monoclinic HfO2 (space group P21/c), S on O's site next to Ti on Hf's site, charge -1, spin 1/2, on the O site with 3 Hf at a mean 2.08 Å, about C1 symmetry, nucleus: O with 3 Hf at 2.04 to 2.12 Å, 2.97 Å from the atom with the most spin
functional: HSE06 hybrid DFT
isotropic hyperfine parameter a for ¹⁷O: -6.39 MHz
electron–nuclear dipolar coupling constant T for ¹⁷O (A∥ = A_iso + 2T): -1.49 MHz
¹⁷O quadrupolar coupling constant CQ: 2.61 MHz
η: 0.08
net spin within the atom's Voronoi cell: 0.012 electrons
s contribution to the site's PAW-sphere spin magnetisation: 0.001 electrons